According to r2SCAN+rVV10 with HSE06 band edges, R-3m MgCN2(01-12) on P-3m1 CaMg2N2(10-11) has a valence band offset ΔE_v (positive if lower in CaMg2N2) of -2.00 eV and a conduction band offset ΔE_c (positive if lower in CaMg2N2) of -0.276 eV.

According to r2SCAN+rVV10, a film of NbC(100) [Fm-3m] on AlSb(100) [F-43m] has a minimum distance across the interface d_min of 2.02 Å and an interface dipole potential step ΔV of -1.18 eV.

According to r2SCAN meta-GGA, cubic K3W4O12 in Im-3m, cubic has a modulus of rigidity (G) of 142 GPa and an E-modulus of 354 GPa.

According to r2SCAN+rVV10, a film of Co(110) [Fm-3m] on V2O5(001) [P2_1/m] (remark: this method failed a lab check: work of separation) has a work of separation per unit area of 2.06 J/m².

At the an estimate of the branch point (r2SCAN+rVV10) level, wurtzite CdS in P63mc shows an E_BP − E_VBM of 1.46 eV.

According to a dielectric-dependent hybrid + SOC, the CaSnO3/PbHf0.5Ti0.5O3 interface on a (001) La0.5Y0.5ScO3 substrate (remark: this method failed a lab check: barrier for electrons) has a conduction band offset ΔE_c (positive if lower in CaSnO3) of 0.134 eV.

At the r2SCAN meta-GGA level, tetragonal ordered Na2Sr2Zr0.5Ti0.5O5 in P4, tetragonal shows a net magnetic moment μ of 0.0 μB/atom.

At the r2SCAN+rVV10 with HSE06 band edges level, the Pt(001)/rutile-type SnO2(100) interface shows an electron Schottky barrier of 0.0640 eV.

According to r2SCAN+rVV10 with HSE06 band edges, a ZrO2(100) [P4_2/nmc]/TiO2(110) [P4_2/mnm] junction has a valence band offset ΔE_v (positive if lower in TiO2) of -0.568 eV and a conduction band offset ΔE_c (positive if lower in TiO2) of 1.75 eV.

At the r2SCAN+rVV10 level, Ir(111) on Y2Si2O7(110) (thortveitite structure) (remark: this method failed a lab check: a work of adhesion's change between two substrates) shows an interface separation energy of 1.12 J/m², an adhesion work (no more than twice the surface energy of the metal) of 1.12 J/m² and an equilibrium contact angle of 128 °.

At the r2SCAN+rVV10 with HSE06 band edges level, a TiGe2(001) [Fddd] contact to GeTe(11-20) [R3m] (remark: this method failed a lab check: a barrier's change between two metals on one substrate) shows an electron Schottky barrier of 0.644 eV.

According to r2SCAN meta-GGA, CsScHf3Zr8N16 in R-3m has an average volume per atom of 17 A^3/atom.